Formula & Symmetry & Theory & Remark & Result \\
\hline
Hf-Ta-W compound Hf$_{2}$TaW$_{6}$ & C2/m, No. 12 & PET-OMat-S (machine-learned potential) & - & G$_{H}$ 72.67 GPa; Hill-averaged Young's modulus 196.2 GPa; Voigt-Reuss-Hill Poisson ratio ν$_{VRH}$ 0.350; longitudinal sound speed in the polycrystalline material 4.245 km s⁻¹; S-wave velocity of the polycrystalline material 2.038 km s⁻¹; Debye temperature from elastic wave velocities 263.7 K \\
Li2InBS4 & Ama2 & PET-MAD-S 1.6 (machine-learned potential) & - & G$_{H}$ 25.04 GPa; Hill-averaged Young's modulus 64.07 GPa; highest zone-center phonon frequency of the computed cell 748.3 cm^-1; E − E(I$\bar{4}$ ordering) 45.59 meV/atom; Voigt-Reuss-Hill Poisson ratio ν$_{VRH}$ 0.280; longitudinal sound speed in the polycrystalline material 5.280 km s⁻¹ \\
Zr$_{2}$PtSiGe & I4/m, No. 87 & PET-OMat-S (machine-learned potential) & - & G$_{H}$ 75.10 GPa; Hill-averaged Young's modulus 193.0 GPa; elastic constant C$_{11}$ 250.9 GPa; elastic constant C$_{12}$ 83.89 GPa; elastic constant C$_{13}$ 119.7 GPa; elastic constant C$_{33}$ 198.8 GPa \\
C10F4N4S4 & P21/c & PET-MAD-S 1.6+D3(BJ) (machine-learned potential) & - & G$_{H}$ 4.36 GPa; Hill-averaged Young's modulus 11.26 GPa; Voigt-Reuss-Hill Poisson ratio ν$_{VRH}$ 0.291 \\
scandium indium lead bromide (ScInPbBr$_{6}$) & P312, No. 149 & SevenNet-l3i5 (machine-learned potential) & - & G$_{H}$ 3.59 GPa; Hill-averaged Young's modulus 9.64 GPa; elastic constant C$_{11}$ 19.99 GPa; elastic constant C$_{12}$ 13.93 GPa; elastic constant C$_{13}$ 6.54 GPa; elastic constant C$_{33}$ 9.39 GPa \\
Ru-Cu compound RuCu$_{7}$ & Fm$\bar{3}$m, No. 225 & GFN1-xTB (tight binding) & - & G$_{H}$ 22.13 GPa; Hill-averaged Young's modulus 61.11 GPa; elastic constant C$_{11}$ 100.6 GPa; elastic constant C$_{12}$ 77.96 GPa; elastic constant C$_{44}$ 34.62 GPa; Voigt-Reuss-Hill Poisson ratio ν$_{VRH}$ 0.381 \\
Te4As3PSe2 & Cm & MACE-MPA-0+D3(BJ) (machine-learned potential) & - & G$_{H}$ 16.31 GPa; Hill-averaged Young's modulus 42.07 GPa; Voigt-Reuss-Hill Poisson ratio ν$_{VRH}$ 0.290 \\
Zr-V-Cr-Mn compound Zr$_{6}$VCrMn$_{8}$ & I4/mmm, No. 139 & PET-OMat-S (machine-learned potential) & - & G$_{H}$ 49.02 GPa; Hill-averaged Young's modulus 126.5 GPa; elastic constant C$_{11}$ 163.1 GPa; elastic constant C$_{12}$ 93.67 GPa; elastic constant C$_{13}$ 47.31 GPa; elastic constant C$_{33}$ 201.6 GPa \\
MgAl$_{2}$Se$_{2}$Te$_{2}$ & C2, No. 5 & PBEsol & - & G$_{H}$ 16.92 GPa; Hill-averaged Young's modulus 43.27 GPa; Voigt-Reuss-Hill Poisson ratio ν$_{VRH}$ 0.279; longitudinal sound speed in the polycrystalline material 3.666 km s⁻¹; S-wave velocity of the polycrystalline material 2.030 km s⁻¹ \\
Nb-Ni-Ag-Al compound Nb$_{3}$Ni$_{2}$AgAl$_{15}$ & Cm, No. 8 & SevenNet-0 (machine-learned potential) & - & G$_{H}$ 18.66 GPa; Hill-averaged Young's modulus 53.11 GPa; Voigt-Reuss-Hill Poisson ratio ν$_{VRH}$ 0.423; longitudinal sound speed in the polycrystalline material 5.558 km s⁻¹; S-wave velocity of the polycrystalline material 2.032 km s⁻¹; Debye temperature from elastic wave velocities 273.2 K \\
C34H24Se2 & C2/c & MACE-MPA-0+D3(BJ) (machine-learned potential) & doubtful: it relaxed to a cell whose proportions differ from the given one's by over 8% & G$_{H}$ 4.01 GPa; Hill-averaged Young's modulus 10.98 GPa; Voigt-Reuss-Hill Poisson ratio ν$_{VRH}$ 0.368 \\
Sc-Pt-Cu-Al compound ScPtCuAl & F$\bar{4}$3m, No. 216 & MACE-MPA-0 (machine-learned potential) & - & G$_{H}$ 38.41 GPa; Hill-averaged Young's modulus 104.6 GPa; elastic constant C$_{11}$ 150.8 GPa; elastic constant C$_{12}$ 112.7 GPa; elastic constant C$_{44}$ 61.23 GPa; Voigt-Reuss-Hill Poisson ratio ν$_{VRH}$ 0.361 \\
silver aluminum gallium oxide (Ag$_{2}$AlGaO$_{4}$) & P2/m, No. 10 & PBEsol & - & G$_{H}$ 56.38 GPa; Hill-averaged Young's modulus 151.7 GPa; Voigt-Reuss-Hill Poisson ratio ν$_{VRH}$ 0.345; longitudinal sound speed in the polycrystalline material 5.908 km s⁻¹; S-wave velocity of the polycrystalline material 2.872 km s⁻¹ \\
titanium gallium sulfide (Ti$_{6}$Ga$_{2}$S) & Fm$\bar{3}$m, No. 225 & MACE-MPA-0 (machine-learned potential) & - & G$_{H}$ 33.56 GPa; Hill-averaged Young's modulus 91.78 GPa; elastic constant C$_{11}$ 134.7 GPa; elastic constant C$_{12}$ 105.6 GPa; elastic constant C$_{44}$ 58.10 GPa; Voigt-Reuss-Hill Poisson ratio ν$_{VRH}$ 0.367 \\
strontium lanthanum silver selenide (SrLaAgSe$_{3}$) & C2/m, No. 12 & PET-OMAD-S (machine-learned potential) & - & G$_{H}$ 16.98 GPa; Hill-averaged Young's modulus 44.63 GPa; Voigt-Reuss-Hill Poisson ratio ν$_{VRH}$ 0.314; longitudinal sound speed in the polycrystalline material 3.285 km s⁻¹; S-wave velocity of the polycrystalline material 1.711 km s⁻¹; Debye temperature from elastic wave velocities 189.4 K \\
CoPt2Pd2 & I4/mmm & SevenNet-l3i5 (machine-learned potential) & - & G$_{H}$ 67.46 GPa; Hill-averaged Young's modulus 182.9 GPa; elastic constant C$_{11}$ 351.1 GPa; elastic constant C$_{12}$ 132.1 GPa; elastic constant C$_{13}$ 182.2 GPa; elastic constant C$_{33}$ 227.6 GPa \\